Within rev-vdW-DF2//r2SCAN+rVV10, 3-hexyne adsorbed on β-Si3N4(0001) with 6.0 NH2 and 6.0 NH per nm² (0.67 intact molecules per nm²) (remark: not checked against measurements) is found to have an Ead (negative values indicate attraction to the surface) of -0.46 eV.
CH3CN adsorbed on Ir(111) was studied in optB88-vdW//rev-vdW-DF2 (remark: the same calculation in rev-vdW-DF2 missed its lab check), where its adsorption energy, with more negative values meaning stronger binding equals -1.23 eV and its E_form (ref. CH4(g), NH3(g), H2(g)) equals 2.07 eV.
NH3 on Mo(110) with 7.1 preadsorbed F atoms per nm² (in-plane cell area 1.12 nm²) was studied in r2SCAN+rVV10//rev-vdW-DF2 (remark: the same calculation in rev-vdW-DF2 missed its lab check on clean surfaces), where its adsorption energy, with more negative values meaning stronger binding equals -1.22 eV and its coverage-induced change in adsorption energy from the clean surface (positive if weaker) equals -0.01 eV.
Within RPBE-D3//r2SCAN+rVV10, NH2 adsorbed on α-quartz SiO2(0001) with 9.7 geminal silanols per nm² (coverage 0.70 per nm², intact) (remark: the same calculation in r2SCAN+rVV10 missed its lab check) is found to have an Ead (negative values indicate attraction to the surface) of -0.35 eV.
Within r2SCAN+rVV10, SiMe3F adsorbed on bare RuAl(110) (1.00 intact molecules per nm²) (remark: this method missed its lab check; at best metastable, as a reacted form is lower in r2SCAN+rVV10) is found to have an Ead (negative values indicate attraction to the surface) of -0.64 eV.
Within r2SCAN+rVV10, PhSH adsorbed on bare θ-TaN(0001), ending in Ta (1.12 intact molecules per nm²) (remark: this method missed its lab check; the surface is metastable, as it has a lower form; at best metastable, as a reacted form is lower in r2SCAN+rVV10) is found to have an Ead (negative values indicate attraction to the surface) of -5.06 eV.
Al(C2H5)Br2/γ-TiAl(110) (Al-terminated) was studied in r2SCAN+rVV10//rev-vdW-DF2 (remark: the same calculation in rev-vdW-DF2 missed its lab check; the slab's lower magnetic state isn't used), where its adsorption energy, with more negative values meaning stronger binding equals -1.99 eV and its formation energy referenced to solid Al and gas-phase HBr, CH4 and H2 equals -2.66 eV.
HCl/Si(111):Cl, with each top-layer Si bonded to a single Cl (0.87 intact molecules per nm²) was studied in ωB97M-V//r2SCAN+rVV10 (remark: not checked against measurements), where its Ead (negative values indicate attraction to the surface) equals -0.15 eV.
AlMe2Cl adsorbed on the bare Ru(0001) surface (0.99 intact molecules per nm²) was studied in r2SCAN+rVV10 (remark: this method missed its lab check; counts from the monomer, though the vapour can be largely dimers; at best metastable, as a reacted form is lower in r2SCAN+rVV10), where its Ead (negative values indicate attraction to the surface) equals -2.27 eV.
Within r2SCAN+rVV10, SiH2(NMe2)2 adsorbed on bare NiSi(010), in the setting Pnma, whose b is the shortest axis (0.89 intact molecules per nm²) (remark: not checked against measurements; the thin slab distorts; the surface is metastable, as it has a lower form) is found to have an Ead (negative values indicate attraction to the surface) of -2.47 eV.
Within ωB97M-V//r2SCAN+rVV10, PH3 adsorbed on fluorinated monoclinic HfO2(-111), with 18.3 F per nm² (coverage 0.76 per nm², intact) (remark: not checked against measurements; the surface is metastable, as it has a lower form; a bond of the surface opens) is found to have an Ead (negative values indicate attraction to the surface) of -0.66 eV.
HCHO adsorbed at the Si-terminated (011) face of MnP-structured RhSi, with axes b < a < c was studied in optB88-vdW//rev-vdW-DF2 (remark: the same calculation in rev-vdW-DF2 missed its lab check), where its adsorption energy, with more negative values meaning stronger binding equals -1.62 eV and its E_form (ref. CH4(g), H2O(g), H2(g)) equals 0.65 eV.
EtOH adsorbed on chlorinated rutile TiO2(110), with 2.6 terminal Cl and 2.6 bridging Cl per nm² (0.87 intact molecules per nm²) was studied in ωB97M-V//r2SCAN+rVV10 (remark: not checked against measurements; depends on the slab's thickness), where its Ead (negative values indicate attraction to the surface) equals -1.66 eV.
Within optB88-vdW//rev-vdW-DF2, SiF2* on TiSi2(131) (C54 phase, Si/Ti termination, cell with a < b < c) (remark: the same calculation in rev-vdW-DF2 missed its lab check) is found to have an adsorption energy, with more negative values meaning stronger binding of -2.43 eV and an E_form (ref. HF(g), SiH4(g), H2(g)) of -3.63 eV.
HI on Al/Rh-terminated RhAl(110) was studied in optB88-vdW//rev-vdW-DF2 (remark: the same calculation in rev-vdW-DF2 missed its lab check; some starts fell apart, so it may be short-lived), where its adsorption energy, with more negative values meaning stronger binding equals -0.64 eV.
Within optB88-vdW//rev-vdW-DF2, Al(CH3CH(CH2)CH3)2(dmap) adsorbed on Al/Ni-terminated NiAl(110) (dmap: 1-dimethylamino-2-propoxide) (remark: the same calculation in rev-vdW-DF2 missed its lab check) is found to have an adsorption energy, with more negative values meaning stronger binding of -2.03 eV and a reaction energy of formation from solid aluminum and the gases CH4, H2O, NH3 and H2 of 5.71 eV.
Within RPBE-D3//r2SCAN+rVV10, SOCl2/monolayer MoS2, freestanding (0.72 intact molecules per nm²) (remark: not checked against measurements) is found to have an Ead (negative values indicate attraction to the surface) of -0.36 eV.
AlCl3 bound to hydroxylated monoclinic ZrO2(001), areal density of bridging OH 7.5/nm² (0.93 intact molecules per nm²) was studied in HSE06-D3//r2SCAN+rVV10 (remark: not checked against measurements; counts from the monomer, though the vapour can be largely dimers), where its Ead (negative values indicate attraction to the surface) equals -3.01 eV.
HfBr4 adsorbed on the hydroxylated (0001) surface of α-Al2O3, with 15.3 bridging OH groups per nm² (0.73 intact molecules per nm²) was studied in rev-vdW-DF2//r2SCAN+rVV10 (remark: not checked against measurements), where its Ead (negative values indicate attraction to the surface) equals -2.42 eV.
Within vdW-DF2, adsorbed SiHCl3 on bare Rh(111) (1.01 intact molecules per nm²) (remark: the same calculation in r2SCAN+rVV10 missed its lab check; at best metastable, as a reacted form is lower in r2SCAN+rVV10) is found to have an Ead (negative values indicate attraction to the surface) of -0.44 eV.
aniline adsorbed on hydroxylated β-Ga2O3(010), with 5.8 terminal OH and 5.8 bridging OH per nm² (0.73 intact molecules per nm²) was studied in r2SCAN+rVV10 (remark: not checked against measurements), where its Ead (negative values indicate attraction to the surface) equals -1.23 eV.
Within RPBE-D3//r2SCAN+rVV10, CoCp2 adsorbed on hydroxylated wurtzite ZnO(10-10), with 3.0 terminal OH, 3.0 bridging OH and 3.0 H2O per nm² (coverage 0.75 per nm², intact) (remark: not checked against measurements; the gap nearly closes, so it's sensitive to the cell and method) is found to have an Ead (negative values indicate attraction to the surface) of -0.81 eV.
Within vdW-DF2, Co(EtCp)2 adsorbed on bare Cu(111) (0.67 intact molecules per nm²) (remark: the same calculation in r2SCAN+rVV10 missed its lab check) is found to have an Ead (negative values indicate attraction to the surface) of -1.09 eV.
Within RPBE-D3//r2SCAN+rVV10, Ge(100)-(2×1) with one OH and one H on each dimer (OH all on the same side of the row) and adsorbed CO (0.78 intact molecules per nm²) (remark: not checked against measurements; at best metastable, as a reacted form is lower in r2SCAN+rVV10) is found to have an Ead (negative values indicate attraction to the surface) of -0.20 eV.
HNMe2 adsorbed on 4H-SiC(0001), with one OH on each top Si atom (1.02 intact molecules per nm²) was studied in r2SCAN+rVV10 (remark: not checked against measurements; an idealized termination), where its Ead (negative values indicate attraction to the surface) equals -0.65 eV.
EtOH adsorbed on TiN(111), with a full layer of O in the places of the next N, and H on one O in three (1.08 intact molecules per nm²) was studied in RPA@PBEsol//r2SCAN+rVV10 (remark: not checked against measurements; an idealized termination), where its Ead (negative values indicate attraction to the surface) equals -0.65 eV.
Ta(NMe2)5 adsorbed on a free sheet of graphene (0.77 intact molecules per nm²) was studied in RPBE-D3//r2SCAN+rVV10 (remark: not checked against measurements), where its Ead (negative values indicate attraction to the surface) equals -0.72 eV.
Within ωB97M-V//r2SCAN+rVV10, SiMe3(NMe2) adsorbed on bare monoclinic WO3(001) (coverage 0.92 per nm², intact) (remark: not checked against measurements) is found to have an Ead (negative values indicate attraction to the surface) of -1.04 eV.
Within r2SCAN+rVV10//rev-vdW-DF2, Zn(C2H5)(dmap) adsorbed on Ni(111) (dmap: 1-dimethylamino-2-propoxide) (remark: the same calculation in rev-vdW-DF2 missed its lab check) is found to have an adsorption energy, with more negative values meaning stronger binding of -2.83 eV and a reaction energy of formation from solid zinc and the gases CH4, H2O, NH3 and H2 of 4.39 eV.
Within rev-vdW-DF2, Co(CH2CHCH2)(CO)3 on Co/Si-terminated CoSi(100) (remark: this method missed its lab check; some starts fell apart, so it may be short-lived) is found to have an adsorption energy, with more negative values meaning stronger binding of -2.01 eV and a formation energy referenced to solid Co and gas-phase CH4, H2O and H2 of 7.04 eV.
Within rev-vdW-DF2, SiBr2Cl2/NbSi2(10-12) (Si-terminated) (remark: this method missed its lab check) is found to have an adsorption energy, with more negative values meaning stronger binding of -0.47 eV and a formation energy w.r.t. HCl(g) + SiH4(g) + HBr(g) + H2(g) of -3.53 eV.
Within r2SCAN+rVV10//rev-vdW-DF2, cyclo[CH2CH2CH2CH2CHCH]* on Al-terminated Al3Ti(110) (remark: the same calculation in rev-vdW-DF2 missed its lab check) is found to have an adsorption energy, with more negative values meaning stronger binding of -0.59 eV and a formation energy relative to CH4(g) and H2(g) of 5.32 eV.